With r2SCAN meta-GGA, we obtain for the (100) face of Ru<sub>4</sub>VGe<sub>3</sub> (I4/mmm, #139) (t<sub>film</sub> = 6.3 Å) a surface energy of 1.5 J/m2.

Calculations on the (100) surface of HfNb2Sn (P21/m) (4.2 Å film) with HSE12 (remark: doubtful: it includes the strain energy of another functional's geometry) yield a surface energy of 2.1 J/m2.

With HSE06 hybrid DFT, we obtain for the (100) face of Hf<sub>3</sub>Si<sub>2</sub> (P4/mbm, #127) (t<sub>film</sub> = 17.4 Å) (remark: doubtful: it includes the strain energy of another functional's geometry) a surface energy of 2.5 J/m2.

With LDA+U, we obtain for the (110) face of monoclinic WNiO<sub>4</sub> (t<sub>film</sub> = 7.1 Å) (remark: not the ground state; doubtful: it includes the strain energy of another functional's geometry) a surface energy of 1.3 J/m2.

Calculations on the (010) face of SbGaS<sub>2</sub>Te (Cc, #9) (t<sub>film</sub> = 13.9 Å) with N12 (remark: doubtful: it includes the strain energy of another functional's geometry) yield a surface energy of 0.0 J/m2.

With PET-OMat-S+D3(BJ) (machine-learned potential), we obtain for the (010) face of ordered Mg<sub>0.5</sub>Cd<sub>0.5</sub>Se (Cm, #8) (t<sub>film</sub> = 8.5 Å) a surface energy of 0.5 J/m2.

With HSE06 hybrid DFT, we obtain for the (010) face of CdLiCsO<sub>2</sub> (P-1, #2) (t<sub>film</sub> = 11.2 Å) a surface energy of 0.5 J/m2.

Calculations on the (110) surface of YScCu (I4mm) (9.4 Å film) with DFT (PBEsol) yield a surface energy of 1.1 J/m2.

With DFT (PBEsol), we obtain for the (001) face of AgMg<sub>2</sub>Sr (Cmcm, #63) (t<sub>film</sub> = 8.4 Å) a surface energy of 0.8 J/m2.

With MEAM (force field), we obtain for the (100) face of CuAg<sub>4</sub> (P4/nmm, #129) (t<sub>film</sub> = 4.3 Å) (remark: doubtful: the cell's symmetry or starting geometry may have kept it from a lower structure) a surface energy of 1.0 J/m2.

With DFT (PBEsol), we obtain for the (010) face of Sr<sub>2</sub>SiO<sub>4</sub> (Fddd, #70) (t<sub>film</sub> = 7.6 Å) a surface energy of 1.2 J/m2.

Calculations on the (11-20) face of Hf<sub>4</sub>C<sub>2</sub>AsTe (P-6m2, #187) (t<sub>film</sub> = 3.4 Å) with rev-vdW-DF2 (remark: doubtful: it includes the strain energy of another functional's geometry) yield a surface energy of 1.6 J/m2.

With MS0, we obtain for the (100) face of CuFrO (Cmcm, #63) (t<sub>film</sub> = 6.1 Å) (remark: doubtful: it includes the strain energy of another functional's geometry) a surface energy of 0.2 J/m2.

Calculations on the (110) face of AuScBaTe<sub>3</sub> (Cmcm, #63) (t<sub>film</sub> = 8.3 Å) with r2SCAN meta-GGA (remark: doubtful: it includes the strain energy of another functional's geometry) yield a surface energy of 0.4 J/m2.

Calculations on the (001) face of Al<sub>4</sub>NiY<sub>2</sub>Si<sub>2</sub> (I4/mmm, #139) (t<sub>film</sub> = 9.5 Å) with PET-OMat-S (machine-learned potential) yield a surface energy of 1.0 J/m2.

With r2SCAN meta-GGA, we obtain for the (11-20) face of LiRbGeF<sub>6</sub> (P312, #149) (t<sub>film</sub> = 7.8 Å) a surface energy of 0.7 J/m2.

With DFT (PBEsol), we obtain for the (100) face of InCaO<sub>2</sub>Cl (C2/m, #12) (t<sub>film</sub> = 10.8 Å) a surface energy of 0.8 J/m2.

With MS1, we obtain for the (100) face of TiWHf<sub>2</sub>O<sub>8</sub> (Imm2, #44) (t<sub>film</sub> = 10.0 Å) (remark: doubtful: it includes the strain energy of another functional's geometry) a surface energy of 1.1 J/m2.

With EAM (force field), we obtain for the (100) face of Ni<sub>5</sub>Pd<sub>4</sub>Fe<sub>4</sub> (I4/m, #87) (t<sub>film</sub> = 4.7 Å) a surface energy of 1.8 J/m2.

Calculations on the (101) face of WTi<sub>4</sub>Ge<sub>3</sub> (I4/mcm, #140) (t<sub>film</sub> = 11.3 Å) with r²SCAN+SOC (remark: doubtful: it includes the strain energy of another functional's geometry) yield a surface energy of 2.0 J/m2.

With HSE06 hybrid DFT, we obtain for the (010) face of Sn<sub>2</sub>AgAs<sub>3</sub> (Cc, #9) (t<sub>film</sub> = 12.8 Å) (remark: doubtful: it includes the strain energy of another functional's geometry) a surface energy of 0.5 J/m2.

With HSE06 hybrid DFT, we obtain for the (110) surface of Hf4ZrC2N3 (I4mm) (6.8 Å film) (remark: doubtful: it includes the strain energy of another functional's geometry) a surface energy of 1.6 J/m2.

Calculations on the (001) face of Co<sub>2</sub>Ge (P4/nmm, #129) (t<sub>film</sub> = 17.5 Å) with DFT (PBEsol) yield a surface energy of 1.3 J/m2.

With SevenNet-0 (machine-learned potential), we obtain for the (110) face of Bi<sub>2</sub>AgF<sub>8</sub> (C2/m, #12) (t<sub>film</sub> = 7.0 Å) a surface energy of 0.2 J/m2.

With PET-OMat-S (machine-learned potential), we obtain for the (10-10) face of In<sub>3</sub>RhCa<sub>2</sub> (P6<sub>3</sub>/mmc, #194) (t<sub>film</sub> = 10.2 Å) a surface energy of 0.6 J/m2.

Calculations on the (001) face of Al<sub>2</sub>CuTi<sub>3</sub> (P2/m, #10) (t<sub>film</sub> = 20.5 Å) with MACE-MPA-0 (machine-learned potential) yield a surface energy of 1.6 J/m2.

Calculations on the (10-10) face of GaScMg (P6<sub>3</sub>/mmc, #194) (t<sub>film</sub> = 8.2 Å) with r2SCAN meta-GGA yield a surface energy of 1.7 J/m2.

With PET-OMAD-S (machine-learned potential), we obtain for the (11-20) face of Sc<sub>2</sub>GeTe (R3m, #160) (t<sub>film</sub> = 5.9 Å) a surface energy of 1.2 J/m2.

With r2SCAN meta-GGA, we obtain for the (100) face of RhIr<sub>2</sub>Cr (I4/mmm, #139) (t<sub>film</sub> = 3.8 Å) (remark: doubtful: it includes the strain energy of another functional's geometry) a surface energy of 3.0 J/m2.

With DFT-LDA, we obtain for the (11-20) face of Ga<sub>2</sub>In<sub>3</sub>As<sub>2</sub>Sb<sub>3</sub> (R3m, #160) (t<sub>film</sub> = 4.4 Å) (remark: doubtful: it includes the strain energy of another functional's geometry) a surface energy of 0.5 J/m2.

With DFT (PBEsol), we obtain for the (10-10) face of SnIn<sub>5</sub> (R32, #155) (t<sub>film</sub> = 6.6 Å) a surface energy of 0.4 J/m2.

Calculations on the (100) face of LiRbO (Pnma, #62) (t<sub>film</sub> = 9.7 Å) with MACE-MPA-0 (machine-learned potential) yield a surface energy of 0.4 J/m2.